Calculated properties

compound & space group & theory & bulk modulus [GPa] \\
\hline
Y$_2$SiBr$_2$ & R-3m & LDA & 32 \\
Sr$_4$Br$_3$ClI$_4$ & P1 & r²SCAN+rVV10 & 12 \\
LaLuSbTe & R3m & MACE-MPA-0 (machine-learned potential) & 56 \\
HfTiAg & P4/nmm & GGA-PBEsol & 125 \\
Na$_3$SbS$_4$ & P-43m & PET-OMAD-S (machine-learned potential) & 23 \\
In2AlPSb2 & I-4m2 & PET-OMAD-S (machine-learned potential) & 51 \\
Ta$_2$Nb$_3$Mn & R-3m & HSE & 206 \\
Ag$_2$SnCdCl$_6$ & R3 & GGA-PBEsol & 44 \\